Simulation summary

CoNi₅S₈ in No. 216, Se_S (next to 4 Ni), Se doping level: 12.5% by HSE12s → density of states within about 0.4 eV of the Fermi level 0.372 states/eV per atom
ordered AgCl₀.₅Br₀.₅(010) surface in No. 42, 11.8 Å thick by GGA-PBEsol → theoretical smallest direct gap 1.630 eV
Be₁₂Fe in No. 139, Cu_Fe, 1/4 substitution by mTASK → density of states within about 0.4 eV of the Fermi level 0.140 states/eV per atom
Pt₄Cu₃Sn(100) surface in No. 139, 4.0 Å thick by GGA-PBEsol → surface energy 1.88 J/m²